Computed values

Ti impurity diffusion in bulk bcc-Mo by RPBE (remark: the same calculation in r2SCAN missed its lab check) => sum of migration energy and any defect formation energy 4.09 eV
Ag self-diffusion along the Σ11 (113)[1-10] symmetric tilt grain boundary in fcc Ag by RPBE (remark: the same calculation in r2SCAN missed its lab check) => Q = E_f + Em along [1-10] (E_f = 0 if no defect must form) 0.75 eV, Q = E_f + Em along [33-2] (E_f = 0 if no defect must form) 1.08 eV
GB diffusion of Cu in the Σ5 (310)[001] symmetric tilt GB of fcc Au by RPBE (remark: the same calculation in r2SCAN missed its lab check; may depend on the cell's width) => Q = E_f + Em along [1-30] (E_f = 0 if no defect must form) 0.74 eV, activation energy difference relative to bulk diffusion, along the easiest direction -0.18 eV, activation enthalpy of s·δ·Dgb relative to volume diffusion, lowest-energy direction -0.36 eV
Cu self-diffusion along the Σ19 (331)[1-10] symmetric tilt grain boundary in fcc Cu by PBEsol (remark: the same calculation in r2SCAN missed its lab check) => Q = E_f + Em along [1-10] (E_f = 0 if no defect must form) 1.18 eV, Q = E_f + Em along [11-6] (E_f = 0 if no defect must form) 1.27 eV, activation energy difference relative to bulk diffusion, along the easiest direction -0.89 eV
Rh self-diffusion along the coincidence interface of Rh(111) with Ti-terminated TiN(111), 16:13 surface unit cells, twist angle 13.9°, in-plane strain in TiN of -0.4% and -0.4% by r2SCAN (remark: this method missed its lab check; an idealized interface) => Q = E_f + Em along [-101] (E_f = 0 if no defect must form) 3.19 eV, Q = E_f + Em along [1-21] (E_f = 0 if no defect must form) 3.19 eV, activation energy difference relative to bulk diffusion, along the easiest direction -0.51 eV
bulk diffusion of B in fcc Rh by RPBE (remark: the same calculation in r2SCAN missed its lab check) => sum of migration energy and any defect formation energy 2.04 eV
Cu diffusion along the (11-23)[1-100] symmetric tilt grain boundary in hcp Ru by PBEsol (remark: the same calculation in r2SCAN missed its lab check) => Q = E_f + Em along [1-100] (E_f = 0 if no defect must form) 1.89 eV, Q = E_f + Em along [11-2-2] (E_f = 0 if no defect must form) 2.69 eV, activation energy difference relative to bulk diffusion, along the easiest direction -3.13 eV, activation enthalpy of s·δ·Dgb relative to volume diffusion, lowest-energy direction -3.80 eV
Ir self-diffusion along the Σ5 (001) twist grain boundary in fcc Ir by RPBE (remark: the same calculation in r2SCAN missed its lab check) => Q = E_f + Em along [310] (E_f = 0 if no defect must form) 2.07 eV, Q = E_f + Em along [-130] (E_f = 0 if no defect must form) 2.07 eV